Compound & Space group & System & Method & Remark & Result \\
\hline
Ti & P6_3/mmc & isolated 1.86 nm thick (0001) slab, 8 atomic layers, 300 K, current along [11-20], by projection on atomic spheres & r2SCAN & magnetic here, unlike the bulk, perhaps spuriously; functionals differ widely on its moments & relative contribution of atomic layer 1 from the top to the ballistic conductance 12.2 %; relative contribution of atomic layer 2 from the top to the ballistic conductance 11.8 %; relative contribution of atomic layer 3 from the top to the ballistic conductance 13.2 %; relative contribution of atomic layer 4 from the top to the ballistic conductance 12.8 % \\
CoSi & P2_13 & isolated 0.62 nm thick (110) slab, 12 atomic layers, both faces Si-terminated and cut 0.58 Å above the next Co/Si layer, with 3.7 F atoms/nm² adsorbed in an ordered layer on the top face, 300 K, current along [001], by projection on atomic spheres & r2SCAN & magnetic here, unlike the bulk, perhaps spuriously; functionals differ widely on its moments; very sensitive to the Fermi level & proportion of the total ballistic conductance G_bal in the fluorine adlayer 0.6 %; ballistic conductance projected onto layer 1 from the top (Si), normalised to the total 1.0 %; G_layer/G_total (ballistic, layer 2 from the top, Co/Si) 11.7 %; ballistic conductance projected onto layer 3 from the top (Co), normalised to the total 21.6 %; ballistic conductance projected onto layer 4 from the top (Co), normalised to the total 13.0 %; G_layer/G_total (ballistic, layer 5 from the top, Co/Si) 11.8 % \\
HfSi2 & Cmcm & isolated 1.89 nm thick (110) slab, 32 atomic layers, both faces Si-terminated and cut 0.38 Å above the next Si layer, 300 K, current along [001], by projection on atomic spheres & r2SCAN & - & ballistic conductance projected onto layer 13 from the top (Si), normalised to the total 1.0 %; ballistic conductance projected onto layer 14 from the top (Si), normalised to the total 1.1 %; ballistic conductance projected onto layer 15 from the top (Si), normalised to the total 1.0 %; ballistic conductance projected onto layer 16 from the top (Hf), normalised to the total 4.9 % \\
AlCu3 & Pmmn & isolated [100] nanowire with a diameter of 0.94 nm, made, with the a axis shorter than b, 24 atoms per repeat, as Al6Cu18, 300 K, current along the wire, by projection on atomic spheres & r2SCAN & - & fraction of the ballistic conductance carried by undercoordinated atoms 77.0 % \\
Al3Cu2 & P-3m1 & isolated 0.78 nm thick (10-10) slab, 7 atomic layers, both faces Al-terminated, 300 K, current along [1-210], by projection on atomic spheres & r2SCAN & - & ballistic conductance projected onto layer 1 from the top (Al), normalised to the total 11.3 %; G_layer/G_total (ballistic, layer 2 from the top, Al/Cu) 20.0 %; G_layer/G_total (ballistic, layer 3 from the top, Al/Cu) 15.7 %; ballistic conductance projected onto layer 4 from the top (Al), normalised to the total 5.9 % \\
ZrSi2 & Cmcm & isolated 3.96 nm thick (010) slab, 26 atomic layers, both faces Si-terminated and cut 2.14 Å above the next Zr layer, 300 K, current along [001], by projection on atomic spheres & r2SCAN & - & ballistic conductance projected onto layer 1 from the top (Si), normalised to the total 10.0 %; ballistic conductance projected onto layer 2 from the top (Zr), normalised to the total 8.9 %; ballistic conductance projected onto layer 3 from the top (Si), normalised to the total 1.4 %; ballistic conductance projected onto layer 4 from the top (Si), normalised to the total 1.1 %; ballistic conductance projected onto layer 5 from the top (Zr), normalised to the total 4.9 %; ballistic conductance projected onto layer 6 from the top (Si), normalised to the total 1.8 % \\
NiSi & Pnma & isolated 1.11 nm thick (001) slab, 16 atomic layers, both faces Si-terminated and cut 0.59 Å above the next Ni layer, with 5.9 H atoms/nm² adsorbed in an ordered layer on the top face, 300 K, current along [010], by projection on atomic spheres & r2SCAN & - & proportion of the total ballistic conductance G_bal in the hydrogen adlayer 0.3 %; ballistic conductance projected onto layer 1 from the top (Si), normalised to the total 2.7 %; ballistic conductance projected onto layer 2 from the top (Ni), normalised to the total 11.4 %; ballistic conductance projected onto layer 3 from the top (Ni), normalised to the total 7.4 %; ballistic conductance projected onto layer 4 from the top (Si), normalised to the total 1.9 %; ballistic conductance projected onto layer 5 from the top (Si), normalised to the total 2.2 % \\
Al3Os2 & I4/mmm & isolated 3.09 nm thick (101) slab, 51 atomic layers, both faces Al-terminated and cut 0.59 Å above the next Al layer, 300 K, current along [010], by projection on atomic spheres & r2SCAN & magnetic here, unlike the bulk, perhaps spuriously; functionals differ widely on its moments & ballistic conductance projected onto layer 37 from the top (Al), normalised to the total 0.4 %; ballistic conductance projected onto layer 38 from the top (Os), normalised to the total 4.3 %; ballistic conductance projected onto layer 39 from the top (Os), normalised to the total 4.1 %; ballistic conductance projected onto layer 40 from the top (Al), normalised to the total 0.4 %; ballistic conductance projected onto layer 41 from the top (Al), normalised to the total 0.2 %; ballistic conductance projected onto layer 42 from the top (Al), normalised to the total 0.4 % \\
WC & P-6m2 & isolated 3.03 nm thick (10-10) slab, 24 atomic layers, unlike faces with the top one C-terminated, 300 K, current along [0001], by projection on atomic spheres & r2SCAN & magnetic here, unlike the bulk, perhaps spuriously; functionals differ widely on its moments; another spin state competes & ballistic conductance projected onto layer 13 from the top (C), normalised to the total 0.7 %; ballistic conductance projected onto layer 14 from the top (W), normalised to the total 4.3 %; ballistic conductance projected onto layer 15 from the top (C), normalised to the total 0.7 %; ballistic conductance projected onto layer 16 from the top (W), normalised to the total 3.9 %; ballistic conductance projected onto layer 17 from the top (C), normalised to the total 0.6 %; ballistic conductance projected onto layer 18 from the top (W), normalised to the total 3.3 % \\
Al3Pt2 & P-3m1 & isolated [10-10] nanowire with a diameter of 1.03 nm, made, 38 atoms per repeat, as Al22Pt16, 300 K, current along the wire, by projection on atomic spheres & r2SCAN & - & fraction of the ballistic conductance carried by undercoordinated atoms 77.0 % \\
MoSi2 & I4/mmm & isolated 2.94 nm thick (110) slab, 13 atomic layers, with 5.6 F atoms/nm² adsorbed in an ordered layer on the top face, 300 K, current along [1-1-1], by projection on atomic spheres & r2SCAN & - & G_layer/G_total (ballistic, layer 12 from the top, Mo/Si) 5.6 %; G_layer/G_total (ballistic, layer 13 from the top, Mo/Si) 28.7 % \\
Re & P6_3/mmc & isolated 2.95 nm thick (10-11) slab, 28 atomic layers, both faces Re-terminated and cut 0.35 Å above the next layer, 300 K, current along [1-210], by projection on atomic spheres & r2SCAN & - & relative contribution of atomic layer 13 from the top to the ballistic conductance 3.2 %; relative contribution of atomic layer 14 from the top to the ballistic conductance 3.1 % \\
W2N & I41/amd & free-standing 0.8 nm diameter [100] nanowire, 18 atoms per repeat, as W12N6, 300 K, current along the wire, by projection on atomic spheres & r2SCAN & partly reconstructed from the ideal cut & fraction of the ballistic conductance carried by undercoordinated atoms 55.0 % \\
Al2Cu & I4/mcm & isolated 1.12 nm thick (101) slab, 18 atomic layers, both faces Al-terminated and cut 0.34 Å above the next Cu layer, with 4.3 N atoms/nm² adsorbed in an ordered layer on the top face, 300 K, current along [1-1-1], by projection on atomic spheres & r2SCAN & partly reconstructed from the ideal cut & ballistic conductance projected onto layer 6 from the top (Al), normalised to the total 2.9 %; ballistic conductance projected onto layer 7 from the top (Al), normalised to the total 3.1 %; ballistic conductance projected onto layer 8 from the top (Cu), normalised to the total 9.3 %; ballistic conductance projected onto layer 9 from the top (Al), normalised to the total 3.9 %; ballistic conductance projected onto layer 10 from the top (Al), normalised to the total 4.0 %; ballistic conductance projected onto layer 11 from the top (Cu), normalised to the total 10.0 % \\
NbAs & I4_1md & isolated 0.69 nm thick (100) slab, 4 atomic layers, with 2.4 Cl atoms/nm² adsorbed in an ordered layer on the top face, 300 K, current along [010], by projection on atomic spheres & r2SCAN & a slightly lower magnetic state may exist & proportion of the total ballistic conductance G_bal in the chlorine adlayer 0.6 %; G_layer/G_total (ballistic, layer 1 from the top, Nb/As) 22.5 %; G_layer/G_total (ballistic, layer 2 from the top, Nb/As) 21.3 %; G_layer/G_total (ballistic, layer 3 from the top, Nb/As) 24.2 %; G_layer/G_total (ballistic, layer 4 from the top, Nb/As) 31.5 % \\
AlPt & P2_13 & isolated 3.1 nm thick (110) slab, 54 atomic layers, both faces Al-terminated and cut 0.65 Å above the next Al/Pt layer, 300 K, current along [001], by projection on atomic spheres & r2SCAN & - & ballistic conductance projected onto layer 7 from the top (Al), normalised to the total 0.4 %; G_layer/G_total (ballistic, layer 8 from the top, Al/Pt) 3.3 %; ballistic conductance projected onto layer 9 from the top (Pt), normalised to the total 3.4 %; ballistic conductance projected onto layer 10 from the top (Pt), normalised to the total 3.1 %; G_layer/G_total (ballistic, layer 11 from the top, Al/Pt) 2.8 %; ballistic conductance projected onto layer 12 from the top (Al), normalised to the total 0.3 % \\
AlNb3 & Pm-3n & isolated 1.24 nm thick (100) slab, 9 atomic layers, both faces Al/Nb-terminated, 300 K, current along the less conductive in-plane <100> axis, by projection on atomic spheres & r2SCAN & magnetic here, unlike the bulk, perhaps spuriously; functionals differ widely on its moments & G_layer/G_total (ballistic, layer 1 from the top, Al/Nb) 12.5 %; ballistic conductance projected onto layer 2 from the top (Nb), normalised to the total 6.8 %; G_layer/G_total (ballistic, layer 3 from the top, Al/Nb) 14.6 %; ballistic conductance projected onto layer 4 from the top (Nb), normalised to the total 8.0 %; G_layer/G_total (ballistic, layer 5 from the top, Al/Nb) 16.3 % \\
ZrAl3 & I4/mmm & isolated [100] nanowire with a diameter of 1.15 nm, made, D023 structure, 24 atoms per repeat, as Al18Zr6, 300 K, current along the wire, by projection on atomic spheres & r2SCAN & magnetic here, unlike the bulk, perhaps spuriously; functionals differ widely on its moments; another spin state competes & fraction of the ballistic conductance carried by undercoordinated atoms 76.0 % \\
OsAl & Pm-3m & free-standing 0.96 nm diameter [100] nanowire, 16 atoms per repeat, as Al8Os8, 300 K, current along the wire, by projection on atomic spheres & r2SCAN & partly reconstructed from the ideal cut & fraction of the ballistic conductance carried by undercoordinated atoms 71.0 % \\
ZrN & Fm-3m & isolated [100] nanowire with a diameter of 1.03 nm, made, 32 atoms per repeat, as Zr16N16, 300 K, current along the wire, by projection on atomic spheres & r2SCAN & - & fraction of the ballistic conductance carried by undercoordinated atoms 69.0 % \\